DFT results

Ca2Cu9Zn8 in R-3m, (10-11) surface
functional: r2SCAN
work function φ: 3.66 eV

orthorhombic YB<sub>2</sub>C<sub>4</sub>(0 1 1) in Cmmm
functional: r2SCAN
work function φ: 2.68 eV

Sr6CaBi2F10 in I4/mmm, (103) surface
functional: r2SCAN
work function φ: 2.25 eV

tetragonal CaCu<sub>4</sub>Cd<sub>2</sub>(1 0 1) in I4/mmm
functional: r2SCAN
work function φ: 3.31 eV

body-centered cubic molybdenum(3 2 1)
functional: r2SCAN
work function φ: 4.24 eV
lab value: work function = 4.14 eV ((321) face, relative to emitter average, field emission)

NbRu3RhGa3 in R-3m, (01-12) surface
functional: PBEsol
work function φ: 4.61 eV

cubic TaVTc<sub>2</sub>(3 3 1) in Fm-3m
functional: r2SCAN
work function φ: 4.32 eV

tetragonal Zr<sub>4</sub>CN(1 1 0) in I4<sub>1</sub>md
functional: r2SCAN
work function φ: 3.14 eV